Computed values

## bare Cu(111), reaction HfI4 → HfI3* + I* at a full inhibitor layer of butanethiol (bound by BuSH → C4H9S* + ½ H2; 6.1 per nm²), less one molecule per cell,, 1.48 nm² cell, gas at 10 Pa
transition-state theory on rev-vdW-DF2//r²SCAN+rVV10 results
remark: not checked against measurements; from a constrained structure, not a true saddle; includes a rearrangement of the surface; the inhibitors move aside, over an unknown barrier; the product can fall back, so it assumes a further step that takes 1 s; the top may be a constrained point on the way into the layer; with estimated vibrations
log₁₀ of the net reaction rate per surface site (s⁻¹) at 150 °C, side reactions ignored: -15.5
log₁₀ of the net reaction rate per surface site (s⁻¹) at 250 °C, side reactions ignored: -15.1
log₁₀ of the net reaction rate per surface site (s⁻¹) at 350 °C, side reactions ignored: -14.9

## yttrium-doped ZrO₂ in the polar Pca2_1 phase, Y on 6.25% of cation sites with compensating V_O on 1.56% of O sites, uniform switching with polar-spacer interchange, (111) film, ε_biax = +2%, one quasirandom Zr₃₀Y₂O₆₃ cell
HSE06 on r²SCAN+rVV10 geometries results
calculated band gap (at the transition state): 5.12 eV

## amorphous HfO₂ with 6.7 OH per 100 Å² of surface, reaction [C2H5O]* + HfCl4 → Cl* + [C2H5O]HfCl3 at a full inhibitor layer of ethanol (bound by EtOH + OH* → C2H5O* + H2O; 5.9 per nm²), less one molecule per cell,, 1.19 nm² periodic slab model
r²SCAN+rVV10 results
remark: not checked against measurements; from a constrained structure, not a true saddle; one patch of a glass that a learned potential made; the top may be a constrained point on the way into the layer
ETS relative to the separated reactants: -0.48 eV

## bond-breaking step that turns adsorbed CH₃CCHCCH₂ into adsorbed CH₃CCHCCH plus hydrogen adatom on Al/Co-terminated CoAl(110)
r²SCAN+rVV10//rev-vdW-DF2 results
remark: the same calculation in rev-vdW-DF2 missed its lab check; the slab's lower magnetic state isn't used
Ea from the adsorbed reactant: 0.14 eV

## an antiparallel bilayer of SnSe2 sliding from AbC AcB to AbC BaC stacking, at +2% biaxial strain, sites lettered from the bottom, anions in capitals
r²SCAN+rVV10 results
remark: not checked against measurements
theoretical shear strength for interlayer slip: 396 MPa
2D elastic tensor component C11 of one layer: 59.9 N/m
2D elastic tensor component C12 of one layer: 13.6 N/m

## Pb2ZrTiO6 (R3m), Cu on Zr's site
hybrid DFT (HSE06) results
remark: this charge state isn't settled
shortest Cu–O separation, defect charge +3: 1.92 Å
off-center distance of the Cu dopant, charge state +3: 0.50 Å
shortest Cu–O separation, defect charge -2: 1.95 Å
off-center distance of the Cu dopant, charge state -2: 0.21 Å
shortest Cu–O separation, defect charge -3: 1.82 Å
off-center distance of the Cu dopant, charge state -3: 1.09 Å

## P solute at the Σ5(210)[001] STGB in fcc Rh, solute concentration at the boundary of 1 atom/0.81 nm²
DFT (r2SCAN) results
remark: not checked against measurements; the host has moments that may be an artifact
surface binding energy of the solute relative to a substitutional site in bulk Rh, negative for binding, at the most stable site on either fracture surface: -2.63 eV

## hafnon (HfSiO₄), V_Hf, total spin moment of 0 μB in the -2 charge state and 1 μB in the -3 charge state
DFT (r2SCAN) results
remark: a lower electronic state was found; one charge is never the lowest (negative U); less sure for a partly filled level; one vibration describes it poorly; such values missed their lab check
S (q = -2, from the q = -3 geometry): 8.8
accepting-mode phonon energy ħΩ for charge state -2, along the -2/-3 configuration coordinate: 83 meV
S (q = -3, from the q = -2 geometry): 110
accepting-mode phonon energy ħΩ for charge state -3, along the -2/-3 configuration coordinate: 40 meV

## clean Ru(0001), surface Ru atom (bonded to 9 Ru, and to Si of the adsorbate; level with the adsorbate-free surface's top heavy atom; one of 2 alike) beside intact adsorbed SiH2, 0.99 nm⁻² coverage
r²SCAN+rVV10 results
remark: partly dissociated, with a bond stretched by over 18%; at best metastable, as a reacted form is lower
shortest Ru-Ru bond distance: 2.62 Å
Ru-Ru bond length (max): 2.76 Å
d(Ru–Si_ads): 2.36 Å

## hydroxylated wurtzite ZnO(0001), with 5.6 bridging OH per nm², surface Zn atom (bonded to 4 O; 1.3 Å below the adsorbate-free surface's top heavy atom; one of 2 alike) beside reacted HF (split into F (on Zn) and H (on O)), coverage 0.92 per nm²
r²SCAN ΔSCF on r²SCAN+rVV10 geometries results
remark: its lab check passed, but had no case like this; the slab has an unscreened polarization field; the slab's own field lowers the top's lines by roughly 0.2 eV against the substrate's; other products may be lower
Zn 2p3/2 core-level shift with respect to the substrate line: 0.65 eV
ΔBE_initial(Zn 2p3/2) vs. substrate peak: 0.40 eV

## gas-phase dissociation Rh(iPr-amd)(CO)2⁺ → Rh(iPr-amd)(CO) + CO⁺, iPr-amd: N,N'-diisopropylacetamidinato
ωB97M-V//ωB97X-D3(BJ) results
remark: not checked against measurements
dissociation energy D_0: 9.23 eV

## Si-N bond scission by aqueous H₃PO₄ in Si(NH₂)₂F-NHSiH₃ (a model cluster for Si3N4), associative pathway, 6 additional explicit waters, etchant concentration 1 mol/L
ωB97M-V/SMD//B3LYP-D4 results
remark: this method missed its lab check; in ωB97M-V/SMD it lies below a neighboring minimum, so is no barrier from that side
ΔG‡ of TS5 measured from the separated reactants (H-transfer step, 25 °C): -75.6 kJ/mol

## diamond (C), Ptᵢ
G0W0@r²SCAN + r²SCAN relaxation energies results
remark: a lower state may be missing; spin-orbit coupling matters here, and is left out; less sure for a partly filled d or f shell; an unsure finite-size correction; the host's gap may be too narrow; not converged with the cell's size; not checked against measurements
(2+/1+) level relative to the valence band maximum: 0.77 eV

## gaseous ScCl3(SMe2)⁺, doublet, cation of: trichloro(dimethyl sulfide)scandium
ωB97X-D3(BJ) results
most positive spin population of an individual chlorine atom from Hirshfeld analysis: 0.25
Hirshfeld spin population on the dimethyl sulfide ligand: 0.73

## dissociative attachment process e + RuO₂H → O⁻ + Ru(O)H in the gas phase
r²SCAN-D4//ωB97X-D3(BJ) results
remark: not checked against measurements
reaction threshold energy from thermochemistry at 0 K: 3.92 eV

## Co substituting for Al at the Σ3 (111)[1-10] symmetric tilt grain boundary in CsCl-type NiAl, 7.04 solute atoms per nm²
r²SCAN + Landauer transport results
remark: this method missed its lab check on pure metals' clean boundaries; the functionals differ widely on the added resistance; what a magnetic solute adds depends strongly on the functional; may not be converged
change in specific resistance relative to the clean grain boundary: 0.4 fΩ m²
specific resistance: 1.10 fΩ m²
⟨R⟩, average electron reflection probability: 54.3 %
areal Landauer conductance: 0.4939 ×10¹⁵ S/m²

## near-interface Si dangling bond (back bonds: 2 N, 1 O) in Si₄O₅N₂ on Si(001), 1.9 Å into the amorphous Si4O5N2 from interface 1, total charge 0, reaction: Si-H → bare Si + H on a nearby anion
HISS + transition-state theory with a kT/h prefactor results
remark: one path at one site in one model; not checked against measurements
log10 of the forward rate constant (s⁻¹) from the ZPE-corrected barrier at 125 °C: -32.8
log10 of the forward rate constant (s⁻¹) from the ZPE-corrected barrier at 400 °C: -13.9
log10(k_rev/s⁻¹) with zero-point energy correction at 125 °C: 5.2
log10(k_rev/s⁻¹) with zero-point energy correction at 400 °C: 8.6

## asymmetric 40.5° grain boundary (5 -14 3)/(-5 -13 6) (Σ23) in bcc Nb
DFT (r2SCAN) results
remark: may depend on the cell's size
maximum interstitial hole radius, hole centre to nearest atom centre: 2.17 Å

## clean W(110), bis(cyclopentadienyl)dimethylhafnium adsorbed on a full inhibitor layer of ethanol (bound by EtOH → C2H5O* + ½ H2; 6.7 per nm²), 1.48 nm² periodic slab model
transition-state theory on r²SCAN+rVV10 results
remark: not checked against measurements; with estimated vibrations
Arrhenius Ea for molecular desorption at 250 °C: 0.50 eV
log₁₀ of the Arrhenius prefactor for desorption of the intact molecule, in s⁻¹, at 250 °C: 17.8
log10 of the molecular desorption rate constant in s⁻¹ at 150 °C: 11.8
log10 of the molecular desorption rate constant in s⁻¹ at 250 °C: 13.0

## AlMe3 adsorbed on α-quartz SiO2(10-10) with 7.6 vicinal silanols per nm², 0.76 intact molecules per nm²
r²SCAN+rVV10 results
length of the shortest adsorbate-to-surface Al-O bond: 1.97 Å
largest Al-C bond length change, adsorbed minus free molecule: 0.032 Å

## am-InGaZnO₄, O atom (neighbours Zn at 1.89 Å (which has 4 O), Zn at 1.91 Å (3 O), In at 2.07 Å (5 O); 2.46 Å from the defect) at an O vacancy (charge 0; the missing O was bonded to 1 In, 1 Ga and 1 Zn; nearest metals In at 1.4 Å, Ga at 1.6 Å, Zn at 2.3 Å, Zn at 2.8 Å and Zn at 3.0 Å)
HSE06 ΔSCF on r²SCAN geometries results
remark: not checked against measurements; a learned potential made the glass
O 1s chemical shift in binding energy, referenced to the average of all O sites in the defect-free film: -0.18 eV

## surface reaction MoO₂(NH)Cl₂(ads) → MoO₂(HCl)NCl(ads) on Mo/N-terminated β-Mo₂N(001)
harmonic transition-state theory on RPBE//rev-vdW-DF2 results
remark: no saddle was found on the path
log10 of the forward rate constant in s⁻¹ at 200 °C: 1.7
log10 of the forward rate constant in s⁻¹ at 300 °C: 3.8
log10 of the forward rate constant in s⁻¹ at 400 °C: 5.4

## strontium-doped Hf₀.₅Zr₀.₅O₂ in the polar Pca2_1 phase, Sr on 3.12% of cation sites with compensating V_O on 1.56% of O sites, (001) film with εxx = εyy = 0% in the film plane, one quasirandom Zr₁₆Hf₁₅SrO₆₃ supercell, monodomain, index 1 for the long axis, index 3 for the polarization direction relative to fluorite
DFT (PBEsol) results
remark: not checked against measurements
C44: 83 GPa
C55: 80 GPa
C66: 113 GPa

## Se_Pd in a penta-PdSe₂ single layer without substrate
hybrid DFT (HSE06) results
preferred charge state when the Fermi level lies at the middle of the band gap: 0.00 e
only stable charge state q: 0.00 e

## gas-phase dissociative electron attachment e⁻ + Zr(OMe)3 → Zr(OMe)2⁻ + OCH3
CCSD(T)//ωB97X-D3(BJ) results
remark: not checked against measurements
reaction threshold energy from thermochemistry at 0 K: 4.54 eV

## the aqueous cleavage of the Si-N bond of Si(OH)3-NHSiH3 (a cluster model of silicon nitride) by water (helped by NH4⁺), 3 further explicit waters, etchant at 1 mol/L, associative path
LC-ωPBE-D3(BJ)/SMD//B3LYP-D4 results
remark: this method missed its lab check; the change with temperature is unreliable; ωB97M-V's Si-N barriers are far below those from measured etch rates
log10 of the Eyring rate constant per bond (s⁻¹) at 80 °C and 1 M etchant: 0.7

## bare, unpassivated (110) RuAl, C atom (in C11H22HfN3; bonded to 3 H and N; one of 6 alike) of reacted HfCp(NMe2)3 (split into C11H22HfN3 (on Al and Ru) and H (on Ru)), 1.00 nm⁻² coverage
r²SCAN+rVV10 results
remark: other products may be lower
min. C-H bond distance: 1.09 Å
longest C–H bond: 1.10 Å
d(C–N): 1.47 Å
height z (z = 0 at the top heavy atom of the adsorbate-free surface): 3.0 Å

## gas-phase reaction NbCl5 → NbCl4 + Cl
a collision-limit estimate on ωB97M(2)//PBE0-D3(BJ) results
remark: not checked against measurements
log10(k∞,max/s⁻¹) at 200 °C: -13.5
log10(k∞,max/s⁻¹) at 300 °C: -8.1
log10(k∞,max/s⁻¹) at 400 °C: -4.3

## Mo(110), with half a layer of O in threefold hollows (2×1), C atom (in CH3; bonded to 3 H, and to 3 Mo of the surface) of reacted AlMe2Cl (split into CH3AlCl (on Mo and O) and CH3 (on Mo)), coverage 0.89 per nm²
r²SCAN ΔSCF on r²SCAN+rVV10 geometries results
remark: its lab check passed, but had no case like this; other products may be lower
C 1s core-electron binding energy (CEBE) from EF on a scale anchored to one measured line: 283.73 eV

## amorphous gallium zinc oxide with an atomic Ga:Zn ratio of 1:1, Ga atom (neighbours O at 1.83, 1.86 and 1.97 Å; nearest metal Zn at 2.68 Å; 1.58 Å from the defect) with the most spin in its sphere at an O vacancy (charge +1; the missing O was bonded to 1 Ga and 2 Zn; nearest metals Ga at 1.6 Å, Zn at 1.8 Å, Zn at 2.3 Å, Ga at 3.1 Å and Ga at 3.5 Å)
LAK on r²SCAN geometries results
remark: not checked against measurements; a learned potential made the glass; the isotropic part lacks core polarization; this form is never the stable one in HSE06
isotropic hyperfine parameter for ⁶⁹Ga: 2122 MHz
⁶⁹Ga hyperfine tensor eigenvalue closest to zero: 2044 MHz
intermediate-magnitude ⁶⁹Ga A-tensor principal component: 2044 MHz
principal value of A(⁶⁹Ga) with the largest magnitude: 2280 MHz

## Hacac adsorbed on Sc/Si-terminated ScSi(010) (axes c < a < b), Hacac: acetylacetone (enol)
detailed balance with unit sticking on rev-vdW-DF2 results
remark: this method missed its lab check on binding energies; the program warned about an electronic state
log10(kd/s⁻¹) for desorption at 200 °C: -10.2
log10(kd/s⁻¹) for desorption at 300 °C: -5.1
log10(kd/s⁻¹) for desorption at 400 °C: -1.6

## amorphous indium gallium oxide with an atomic In:Ga ratio of 1:5, O atom (bonded to 1 In and 2 Ga; 3.74 Å from the defect) at interstitial H (charge +1; as a hydroxyl; nearest metals Ga at 2.5 Å, Ga at 2.5 Å, Ga at 2.7 Å, Ga at 2.8 Å and Ga at 3.1 Å)
LAK on r²SCAN geometries results
remark: such values missed their lab check; a learned potential made the glass
¹⁷O QCC (C_Q): -4.41 MHz